Compound & Space group & Theory & Remark & Result & observed \\
\hline
Fe(SeO4)(OH) & Cc & r2SCAN+U & - & ρ_calc 3.89 g cm⁻³ & - \\
YbOCl & Pmmn & the free ion's multiplets & - & μ_eff (free f ion, 300 K) 4.5 μ_B & - \\
LaMgNi4H7 & F-43m & DFT-r2SCAN & the magnetic order is undecided & net magnetization 0.0 Bohr magnetons per atom & - \\
Bi2MnS4 & C2/m & DFT-r2SCAN & - & formation energy per atom -0.6 eV atom⁻¹ & - \\
NaRhAs & P4/nmm & DFT-r2SCAN & - & ρ_calc 5.87 g cm⁻³; decomposition energy (negative if stable) -11 meV atom⁻¹; cohesive energy 3.72 eV atom⁻¹; D(EF) 0.67 per eV per atom & - \\
BaInAlSe4 & I222 & r2SCAN+rVV10 & - & net magnetization 0.0 Bohr magnetons per atom & - \\
NaMg3InTe5 & C2221 & DD-r2SCANH with spin-orbit coupling & - & computed band gap 3.0 eV & - \\
VO2 & P-62c & r2SCAN+U & - & formation energy per atom -2.4 eV atom⁻¹ & VO2 (P21/c): formation enthalpy = -172 kcal/mol (298 K) \\
Ta3ReNi2Si3 & Amm2 & DFT-r2SCAN & the magnetic order is undecided & net magnetization 0.0 Bohr magnetons per atom & - \\
K3U4O12 & R-3m & r2SCAN+U & - & computed smallest direct band-gap energy Eg,dir 1.47 eV & - \\
Ca2Os3B5 & C2 & DFT-r2SCAN & - & ρ_calc 8.38 g cm⁻³; cohesive energy 6.39 eV atom⁻¹; D(EF) 0.325 per eV per atom & - \\
Li4TeI2 & P-42m & DFT-PBE & - & ρ_calc 2.44 g cm⁻³; decomposition energy (negative if stable) 176 meV atom⁻¹; cohesive energy 2.62 eV atom⁻¹ & - \\
NiCrO3 & R-3 & DFT-r2SCAN & - & ρ_calc 5.62 g cm⁻³ & - \\
MnHfN2 & P4/mmm & DFT-r2SCAN & - & largest local moment 3.74 μ_B; saturation magnetisation μ_0M_s 1.12 T; magnitude of the spin polarisation of the Fermi-level density of states 25 %; E(lowest non-FM order) − E(FM) 20 meV per magnetic atom & - \\
CsCuTe & Cmcm & DD-r2SCANH with spin-orbit coupling & - & offset of the lowest direct gap above the band gap computed with DD-r²SCANH 0.10 eV & - \\
Er2TiRe2Si3 & Cmcm & DFT-r2SCAN & - & ρ_calc 10.45 g cm⁻³; decomposition energy (negative if stable) 224 meV atom⁻¹; D(EF) 0.41 per eV per atom & - \\